DFT results

GaN in P6₃/mmc, no. 194 | r2SCAN+D4 | lowest zone-centre optic mode frequency (negative when imaginary) -368.8 cm-1 | average ε∞ 5.887 | directionally averaged long-wavelength refractive index 2.426 [experimental value: GaN (hexagonal, P63mc): electronic permittivity 5.35 (298 K); GaN (wurtzite, P63mc): refractive index 2.3 (300 K)]
MgZnSe₂ in P3m1, no. 156, +0.5% strain applied along the [11̄00] axis | MACE-MPA-0 (machine-learned potential) | lowest zone-centre optic mode frequency (negative when imaginary) 51.70 cm-1